Computed values

elementary step HCOOH* → HCO* + OH* over Ru(0001) in the presence of 5.9 preadsorbed CH₃ species per nm², 1.02 nm² surface supercell | rev-vdW-DF2 (remark: this method missed its lab check on clean surfaces' barriers; an adsorbed state may be short-lived) | reverse activation barrier from the separately adsorbed products: 0.69 eV
reaction SiH₃CH₃* → SiH₂CH₃* + H* on Ni-terminated δ-Ni₂Si(100) (axes b < a < c) precovered with 7.6 CH₃ per nm², 1.05 nm² surface supercell | RPBE//rev-vdW-DF2 (remark: the surface itself rearranges; the layer rearranges into a higher form than its reference, and a lower one may exist; the search may have missed a lower arrangement of the layer; getting through the layer probably has a higher barrier) | reverse activation barrier from the separately adsorbed products: 0.44 eV
the reaction SiH4* → SiH3* + H* on Si-terminated IrSi(011) (axes b < a < c) precovered with 5.7 F per nm², 1.57 nm² cell | r2SCAN+rVV10//rev-vdW-DF2 (remark: the same calculation in rev-vdW-DF2 missed its lab check on clean surfaces' barriers; the surface itself rearranges; an adsorbed state may be short-lived; the layer rearranges into a lower form than its reference; the layer has a lower arrangement that the search missed; the saddle has no imaginary mode on a rigid slab) | reverse activation barrier from the separately adsorbed products: 1.16 eV
SiH₂Cl₂* dissociation into SiHCl₂* and H* on Si-terminated Mo₃Si(110) with 7.4 preadsorbed Br atoms per nm², 1.35 nm² surface supercell | r2SCAN+rVV10//rev-vdW-DF2 (remark: the same calculation in rev-vdW-DF2 missed its lab check on clean surfaces' barriers; an adsorbed state may be short-lived; the saddle has no imaginary mode on a rigid slab; the layer rearranges into a higher form than its reference, and a lower one may exist) | reverse activation barrier from the separately adsorbed products: 0.17 eV
dissociation of adsorbed Si₂H₆ into SiH₃SiH₂* and H* on Si-terminated WSi₂(112) (tetragonal phase) bearing 4.8 CH₃ per nm², 1.24 nm² surface supercell | rev-vdW-DF2 (remark: this method missed its lab check on clean surfaces' barriers; the layer rearranges into a higher form than its reference, and a lower one may exist) | reverse activation barrier from the separately adsorbed products: 0.61 eV
SiH₃CH₃* dissociating to CH₃* + SiH₃* on Co/Si-terminated CoSi(100) carrying 0.6 preadsorbed iPr-dad per square nanometre, 1.56 nm² cell, iPr-dad: 1,4-diisopropyl-1,4-diazabutadiene | r2SCAN+rVV10//rev-vdW-DF2 (remark: the same calculation in rev-vdW-DF2 missed its lab check on clean surfaces' barriers; the energy of spin polarization is rev-vdW-DF2's; the barrier may be too high, as the path starts above the reactants' lowest state; the slab's lower magnetic state isn't used) | reverse activation barrier from the separately adsorbed products: 1.78 eV
Si₃H₈* → SiH₃SiHSiH₃* + H*, Ni/Si-terminated NiSi(111), 1.3 iPr-amd nm⁻² precoverage, 1.54 nm² cell, iPr-amd: N,N'-diisopropylacetamidinate | rev-vdW-DF2 (remark: this method missed its lab check on clean surfaces' barriers; an adsorbed state may be short-lived; a lower path, on which other bonds change too, may exist) | reverse activation barrier from the separately adsorbed products: 1.61 eV
dissociation of adsorbed Si₃H₈ into adsorbed SiH₃SiH₂ and SiH₃ on the Si-terminated (111) surface of C54 TiSi₂ carrying 4.4 CH₃CH(CH₃)O per nm², 1.36 nm² surface supercell | rev-vdW-DF2 (remark: this method missed its lab check on clean surfaces' barriers; the surface itself rearranges; the layer rearranges into a higher form than its reference, and a lower one may exist; an adsorbed state may be short-lived; the layer has a lower arrangement that the search missed; the saddle has no imaginary mode on a rigid slab; counts from the reactant's rearranged layer; the top may be too high, as its layer is in a higher form than the reactant's; the search may have missed a lower arrangement of the layer) | reverse activation barrier from the separately adsorbed products: 1.24 eV
reaction EtCpH* → (EtCp)* + H* on Si-terminated NiSi2(111) precovered with 13.0 Si per nm², 1.15 nm² cell, EtCpH: 1-ethylcyclopentadiene | optB88-vdW//rev-vdW-DF2 (remark: the same calculation in rev-vdW-DF2 missed its lab check on clean surfaces' barriers; the surface itself rearranges; the layer rearranges into a higher form than its reference, and a lower one may exist; the barrier may be too high, as the path starts above the reactants' lowest state) | reverse activation barrier from the separately adsorbed products: 1.20 eV
surface reaction H₂O(ads) → OH(ads) + H(ads) on Cp-covered Ir(111) (1.9 Cp nm⁻²), 1.61 nm² surface supercell | r2SCAN+rVV10//rev-vdW-DF2 (remark: the same calculation in rev-vdW-DF2 missed its lab check on clean surfaces' barriers; the layer has a lower arrangement that the search missed; counts from the reactant's rearranged layer; the top may be too high, as its layer is in a higher form than the reactant's) | reverse activation barrier from the separately adsorbed products: 0.88 eV | energy of the transition state relative to the gas-phase reactant: 0.25 eV
the reaction SiH4* → SiH3* + H* on Si-terminated PtSi(011) (axes b < a < c) precovered with 15.8 Si per nm², 1.58 nm² cell | optB88-vdW//rev-vdW-DF2 (remark: the same calculation in rev-vdW-DF2 missed its lab check on clean surfaces' barriers; the surface itself rearranges; the layer rearranges into a lower form than its reference; an adsorbed state may be short-lived; the search may have missed a lower arrangement of the layer) | reverse activation barrier from the separately adsorbed products: 2.05 eV
AlH(CH₃)₂* → AlH(CH₃)* + CH₃* on the (111) face of Al₃Sc, Al/Sc-terminated, with 5.2 I nm⁻² preadsorbed, 1.16 nm² surface supercell | r2SCAN+rVV10//rev-vdW-DF2 (remark: the same calculation in rev-vdW-DF2 missed its lab check on clean surfaces' barriers; only an estimate, as no saddle converged) | reverse activation barrier from the separately adsorbed products: 0.85 eV | energy of the transition state relative to the gas-phase reactant: -0.53 eV